Calculations on a surface Hf atom (bonded to 6 O, and to N of the adsorbate; 1.5 Å below the adsorbate-free surface's top heavy atom) beside the adsorbed product of the step O-H* + O-Hf(C5H5)(NMe2)2* → (O)2Hf(C5H5)(NMe2)* + HNMe2 (earlier: HfCp(NMe2)3 binds at O-H and loses NMe2 as HNMe2) on hydroxylated monoclinic HfO2(-111), with 2.3 terminal OH and 2.3 bridging OH per nm² (coverage 0.76 per nm²) with PBEsol ΔSCF on r2SCAN+rVV10 geometries (remark: its lab check passed, but had no case like this; the product may have lower forms; less sure for a transition metal in a compound) yield a core-level Hf 4f7/2 binding-energy shift (relative to the substrate's own line) of -0.07 eV.